{"formula": "gallium(III) phosphide", "sg": "F4̄3m", "case": "PKA on the Ga sublattice, struck atom coordinated to 4 P, 144 atoms per cell, 0 K, momentum transfer along [0.34 0.92 -1], 49° off the direction to a bonded atom, Ga lying 3.7 Å downrange at a lateral offset of 1.0 Å", "xc": "r²SCAN molecular dynamics", "remark": "not checked against measurements; from the kinematics of one head-on collision with a free atom", "threshold Xe ion energy for any lasting displacement damage [eV]": 12.6, "knock-on threshold E_th (incident electron energy, any stable defect) [keV]": 284}